{"compound": "Li3As", "space_group": "P63/mmc", "method": "PBEsol+D3", "formation energy [eV per atom]": -0.76, "measured": "formation enthalpy -0.881 eV/atom"}
{"compound": "LaNi2Ga", "space_group": "P63/mmc", "method": "r2SCAN+rVV10", "formation energy [eV per atom]": -0.50}
{"compound": "Al3Ru4Ti", "space_group": "#139", "method": "MACE-MPA-0 (machine-learned potential)", "formation energy [eV per atom]": -0.73}
{"compound": "BaMgPt2Zn", "space_group": "#119", "method": "DFT (LDA)", "formation energy [eV per atom]": -0.69}